Computed values

* α-cristobalite SiO2(101) with 4.9 single silanols per nm², band of the Mo-O stretch of O bonded to Mo (one mode per cell) at the reacting site after the step O-MoOCl3* + H2S → O-MoOCl2(SH)* + HCl (earlier: MoOCl4 binds at O-H and loses Cl as HCl), 1.6 nm² cell: rev-vdW-DF2 (remark: such values missed their lab check in r2SCAN+rVV10; the product may have lower forms) harmonic wavenumber 1006 cm-1
* single Al adatom on clean TiC(100): rev-vdW-DF2 (remark: the same calculation in r2SCAN+rVV10 missed its lab check on barriers) hopping diffusion barrier in the easiest direction 0.445 eV
* gas-phase abstraction by CH₃ from Cu(N,N'-dimethylacetamidinate), giving Cu(CH₃NC(CH₃)NCH₂) + CH₄, Me-amd: N,N'-dimethylacetamidinate: transition-state theory with Eckart tunneling on PW6B95-D3(BJ)//ωB97X-D3(BJ) (remark: not checked against measurements; overstated, as the saddle lies below the reactants) log10 of the rate constant in cm³ molecule⁻¹ s⁻¹ (100 °C, high-pressure limit) -9.5, log10 of the rate constant in cm³ molecule⁻¹ s⁻¹ (200 °C, high-pressure limit) -10.2, log10 of the rate constant in cm³ molecule⁻¹ s⁻¹ (300 °C, high-pressure limit) -10.8, log10 of the rate constant in cm³ molecule⁻¹ s⁻¹ (400 °C, high-pressure limit) -11.1
* wurtzite GaN, Mg–Zn defect pair (Mg_Ga–Zn_Ga), charge -1, spin 1/2, about C1 symmetry, nucleus: Ga with 4 N at 1.92 to 1.96 Å, 3.64 Å from the atom with the most spin: DD-PBE0 on HSE06 geometries quadrupole coupling eQVzz/h of ⁶⁹Ga -7.64 MHz, net spin on the atom (in its Voronoi cell) -0.002 electrons
* pair of (001) TiN electrodes separated by amorphous HfO₂ and amorphous SiO₂ (stack enriched in O by 1.7 atoms/nm²), N atom (bonded to 6 Ti at 2.09 to 2.13 Å; 3.5 Å from the defect's centre; 2.1 Å into the electrode from the electrode's outer plane against the amorphous HfO2) at interstitial H (3.2 Å into the electrode from the electrode's outer plane against the amorphous HfO2) in a stack: PBEsol ΔSCF on r2SCAN geometries (remark: atoms' shifts narrowly missed their lab check; one small model of the interface; the stack has a lower, rebuilt form) core-level N 1s binding-energy shift (relative to the same atom without the defect) -0.06 eV, initial-state part of the N 1s shift (relative to the same atom without the defect) -0.05 eV, final-state (screening) part of the N 1s shift (relative to the same atom without the defect) -0.01 eV
* (0001)-oriented AlN with three-quarters of a monolayer of fluorine atoms, referenced to the topmost aluminum layer, Cl atom (bonded to Mo; one of 2 alike) of intact adsorbed MoO2Cl2, coverage 1.00 × 10¹⁴ cm⁻²: HSE06 ΔSCF on r2SCAN+rVV10 geometries (remark: its lab check passed, but had no case like this; the slab has an unscreened polarization field; the slab's own field lowers the top's lines by roughly 0.55 eV against the substrate's; a bond of the surface opens; less sure, as electrons probably drifted into a level that the hole pulls down) core-level Cl 2p3/2 binding energy (from the vacuum level of the adsorbate-free surface, calibrated to one measured line) 206.01 eV
* reaction Ru(acac)2(CO)2(g) → Ru(s) + 6 CH2CO(g) + H2(g), acac: acetylacetonate: rev-vdW-DF2 (remark: this method missed its lab check, putting depositions too far uphill) electronic reaction energy 8.76 eV, reaction free energy with each gas at 1 bar (200 °C) 3.20 eV, reaction free energy with each gas at 1 bar (300 °C) 2.22 eV, reaction free energy with each gas at 1 bar (400 °C) 1.23 eV
* HfO₂(-111) (monoclinic, fluorinated, F coverage 18.3 nm⁻²), surface Hf atom (bonded to 3 O and 4 F, and to Cl of the adsorbate; 2.0 Å below the adsorbate-free surface's top heavy atom) beside intact adsorbed ZrCl4, coverage 0.76 × 10¹⁴ cm⁻²: r2SCAN ΔSCF on r2SCAN+rVV10 geometries (remark: its lab check passed, but had no case like this; the surface is metastable, as it has a lower form; partly dissociated, with a bond stretched by over 18%; less sure for a transition metal in a compound) initial-state part of the Hf 4f7/2 shift (relative to the substrate's own line) 0.92 eV
* amorphous ternary oxide containing indium and gallium in a mole ratio of 1 to 2, In atom (bonded to 6 O; to 5 O without the defect; 3.38 Å from the defect) at interstitial H (charge +1; as a hydroxyl; nearest metals Ga at 2.4 Å, In at 2.6 Å, Ga at 3.1 Å, Ga at 3.2 Å and In at 3.2 Å): LAK on r2SCAN geometries (remark: such values missed their lab check, which had only other elements; a learned potential made the glass; includes a lasting rearrangement of the glass) quadrupole coupling C_Q of ¹¹⁵In -158 MHz
* cubic zinc-blende Al₀.₆₇Sc₀.₃₃N with 8.33% of the cations substituted by Zn and 8.33% by Hf, no applied stress, one SQS realization with cell contents Al₂₄Sc₁₆Hf₄Zn₄N₄₈: GGA-PBEsol (remark: not checked against measurements) lattice constant a 4.594 Å
* diamond cubic Si, Ge–Te defect pair (Ge_Si–Te_Si), charge +1, spin 1/2, about C3v symmetry, nucleus: Si with 3 Si at 2.33 to 2.34 Å and 1 Te at 2.64 Å, 4.39 Å from the atom with the most spin, mean of 3 alike: HSE (remark: probably depends on the cell's size; sensitive to the k-mesh; the isotropic part lacks core polarization) principal ²⁹Si hyperfine value (smallest in size) -0.04 MHz, principal ²⁹Si hyperfine value (middle in size) -0.07 MHz, principal ²⁹Si hyperfine value (largest in size) -26.4 MHz
* gaseous SCl3, name: sulfur trichloride: G0W0@ωB97X-D3(BJ)//ωB97X-D3(BJ) (remark: not checked against measurements) binding energy of occupied level 1 (counted from the highest, with levels of like energy grouped) 9.6 eV, binding energy of occupied level 2 (counted from the highest, with levels of like energy grouped) 10.9 eV, binding energy of occupied level 3 (counted from the highest, with levels of like energy grouped) 11.2 eV, binding energy of occupied level 4 (counted from the highest, with levels of like energy grouped) 11.7 eV, binding energy of occupied level 5 (counted from the highest, with levels of like energy grouped) 12.0 eV, binding energy of occupied level 6 (counted from the highest, with levels of like energy grouped) 12.3 eV
* hydroxyl-terminated α-Al₂O₃(0001) (15.3 μ-OH/nm²), band of the bend of OH bonded to two Al and Ti (the 2nd highest in wavenumber of 4 such; one mode per cell) at the reacting site after the step O-SiMe3* + TiCl4 → O-TiCl3* + SiMe3Cl (earlier: SiMe3(NMe2) binds at O-H and loses NMe2 as HNMe2), supercell cross-section 1.4 nm²: GGA-PBEsol (remark: not checked against measurements; the product may have lower forms; rough, from few k-points) infrared intensity (per cell, summed over both in-plane directions) 140 km/mol
* Mo(110), with half a layer of O in threefold hollows (2×1), C atom (in C13H17HfO; bonded to 3 H and C; 4.8 Å above the adsorbate-free surface's top heavy atom) of reacted Hf(MeCp)2Me(OMe) (split into C13H17HfO (on Mo and O) and CH3 (on Mo)), coverage 0.55 per nm²: r2SCAN on r2SCAN+rVV10 geometries (remark: other products may be lower) Bader charge of C (ground state) 0.01 e
* HfO₂:(Y,Nb) in the polar Pca2₁ phase, on 6.25% and 6.25% of cation sites respectively, (001) film, 0% biaxial strain, Hf₂₈Y₂Nb₂O₆₄ SQS cell, homogeneous polarization switching via the tetragonal phase: r2SCAN+rVV10 (remark: this method missed its lab check; real films switch at far lower fields) intrinsic coercive field from the path's steepest slope (forward) 14.9 MV/cm, intrinsic coercive field from the path's steepest slope (backward) 16.0 MV/cm
* the gas-phase protolysis HfF4 + CH3C(O)OH → Hf(CH3C(O)O)F3 + HF: PW6B95-D3(BJ)//ωB97X-D3(BJ) (remark: the same calculation in ωB97M-V missed its lab check on activation energies; the saddle lies below the separated products) activation enthalpy at 298 K (from separated reactants, singlet path) -23.9 kJ/mol
* short-circuited Co(0001)/ZrO₂(111)/Co(0001) capacitor with a polar Pca2_1 film, monodomain layer 6 cation planes thick, abrupt junctions, hcp Co strained to be commensurate with it, P taken as the difference from cubic fluorite: LDA on r2SCAN+rVV10 geometries (remark: not checked against measurements; an electrode reconstructed) out-of-plane electric field in the film (negative if it opposes the polarization) 0.1 MV/cm
* W (No. 223), vacancy-assisted Nb migration, substituting for W, as a complex with a vacant W site: r²SCAN (remark: this method missed its lab check on differences between solutes) activation energy of diffusion with equilibrium vacancies 6.88 eV, activation energy of diffusion at a fixed vacancy concentration 3.12 eV
* low-density amorphous InGaZnO₄ (5.53 g/cm³), O atom (bonded to 2 Ga and 1 Zn; 2.73 Å from the defect) at interstitial H (charge -1; as H on metal; nearest metals Ga at 1.5 Å, Ga at 2.7 Å, Ga at 2.8 Å, Ga at 3.2 Å and Zn at 3.3 Å): r²SCAN (remark: not checked against measurements; a learned potential made the glass; usually not the lowest form at this charge; includes a lasting rearrangement of the glass; without the cell's charged background, about 0.2 eV higher per unit of positive charge; with the core hole its sign may differ) initial-state O 1s binding-energy shift (relative to its element's mean in the defect-free film) -0.18 eV, initial-state O 1s binding-energy shift (relative to the same atom without the defect) -0.22 eV
* the reaction Cu(hfac)(cod)(g) + SiH4(g) → Cu(s) + SiH3OC(CF3)(CHC(CF3)(O))(g) + cod(g) + 1/2 H2(g), cod: 1,5-cyclooctadiene, hfac: hexafluoroacetylacetonate: r2SCAN+rVV10//rev-vdW-DF2 (remark: this method missed its lab check, putting depositions too far uphill) electronic reaction energy -0.21 eV, reaction free energy with each gas at 1 bar (200 °C) -0.70 eV, reaction free energy with each gas at 1 bar (300 °C) -0.81 eV, reaction free energy with each gas at 1 bar (400 °C) -0.91 eV
* reaction SiC(CH3)(CHC(CH3)(O))(O)* → acac* + Si* on Rh(100), acac: acetylacetonate: harmonic transition-state theory on RPBE//rev-vdW-DF2 log10 of the forward rate constant in s⁻¹ (200 °C) 12.9, log10 of the forward rate constant in s⁻¹ (300 °C) 12.9, log10 of the forward rate constant in s⁻¹ (400 °C) 12.9, log10 of the backward rate constant in s⁻¹ (300 °C, per site at unit coverages) -0.1
* In-Ga-Zn oxide (amorphous, 3:2:1 metal atomic ratio), Ga atom (bonded to 4 O at 1.80 to 1.88 Å), pristine structure from quench run 6: r²SCAN (remark: such values missed their lab check; a learned potential made the glass) quadrupole coupling C_Q of ⁷¹Ga -18.4 MHz, field-gradient asymmetry η 0.76
* Hf₀.₅Zr₀.₅O₂ in the tetragonal P42/nmc phase with 3.12% silicon and 3.12% cerium substitution on the cation sublattice, no applied stress, one SQS realization with cell contents Hf₁₅Zr₁₅SiCeO₆₄: r2SCAN+rVV10 (remark: this method missed its lab check; the tetragonal cell is distorted, and is tetragonal only on average) mean static permittivity (at fixed strain) 38.8, lowest principal static permittivity (at fixed strain) 19.7, middle principal static permittivity (at fixed strain) 42.0, highest principal static permittivity (at fixed strain) 54.9
* NiSi(010) (clean surface, Pnma indexing, b = shortest axis), surface Si atom (bonded to 4 Ni and Si, and to Zr of the adsorbate; 0.2 Å above the adsorbate-free surface's top heavy atom) beside intact adsorbed Zr(NEtMe)4, coverage 0.44 × 10¹⁴ cm⁻²: RPBE ΔSCF on r2SCAN+rVV10 geometries (remark: its lab check passed, but had no case like this; the thin slab distorts; the surface is metastable, as it has a lower form; partly dissociated, with a bond stretched by over 18%) core-level Si 2p3/2 binding energy (from the Fermi level, calibrated to one measured line) 98.80 eV, core-level Si 2p3/2 binding-energy shift (relative to the substrate's own line) -0.88 eV
* BeTe (F-43m), (110) surface, 20.0 Å slab, relaxed in the 1×1 cell, cut between atomic planes 2.00 Å apart, with Be and Te outermost on both sides, for the Te atom 2.16 Å below the outermost atom: r²SCAN outward displacement from the bulk site -0.01 Å, lateral displacement from the bulk site 0.02 Å, Bader charge -1.56 e, shortest Te-Be distance 2.376 Å
* gaseous MoH2Cl4, name: tetrachlorodihydridomolybdenum: binary-encounter-Bethe (BEB) theory on G0W0 levels//ωB97X-D3(BJ) (remark: not checked against measurements) total electron-impact ionization cross section at 100 eV 18.8 Å², total electron-impact ionization cross section at 200 eV 14.5 Å², total electron-impact ionization cross section at 500 eV 8.36 Å², total electron-impact ionization cross section at 1000 eV 5.02 Å²
* surface reaction Mo(NH₃)(CO)₄(ads) → Mo(NH₂)(CO)₄(ads) + H(ads) on the Mo/N-terminated (001) plane of β-Mo₂N: harmonic transition-state theory on RPBE//rev-vdW-DF2 (remark: a ligand is bound by another atom than usual) log10 of the backward rate constant in s⁻¹ (300 °C, per site at unit coverages) -0.7
* clean platinum (111) surface, ordered monolayer of the phosphonic acid C7H9O3P (R-PO(OH)2 → RPO3H* + ½ H2, R = benzyl), 3.75 molecules per square nanometre, with 1 in the computational cell: rev-vdW-DF2 (remark: includes a rearrangement of the surface) mean number of bonds to the surface 2 per molecule, mean bond length from the molecule's O to the surface's Pt 2.23 Å
* amorphous ternary oxide containing gallium and zinc in a mole ratio of 1 to 5, Zn atom (bonded to 4 O at 1.90 to 2.05 Å), pristine structure from quench run 5: r²SCAN (remark: such values missed their lab check; a learned potential made the glass) quadrupole coupling C_Q of ⁶⁷Zn 24.6 MHz, field-gradient asymmetry η 0.41
* beta-Si3N4 (P63/m), Si on N's site next to interstitial H, on the N site with 3 Si neighbours at a mean 1.74 Å, net spin 1 μB at charge -1 and 0 μB at charge -2, in a metastable form at charge -1: r²SCAN (remark: one charge is never the lowest (negative U); the pair isn't bound at some charges; this method missed its lab check) transition level above valence band (-1/-2) 2.80 eV, transition level below conduction band (-1/-2) 2.18 eV
* (000-1) face of 4H-SiC with one H on each top C atom, after adsorbing 12.2 H atoms per nm², removal of one surface atom as SiH4(g), 0.98 nm^2 surface supercell: r2SCAN+rVV10 (remark: not checked against measurements; a rebuilt layer, which a real surface needn't reach; an upper bound; on the hexagonally stacked one of this polytype's two terraces) removal energy (at the easiest site found, with any ligands taken from the surface) 3.85 eV
* bare rutile GeO2(110), ordered monolayer of the amine C18H39N (R-NH2 → RNH2*, R = octadecyl), 3.74 molecules per nm², 2 per cell: rev-vdW-DF2 (remark: this kind of calculation missed its lab check; sensitive to the slab's thickness; such tilts were far too large) mean tilt of the tails from the surface normal 48 degrees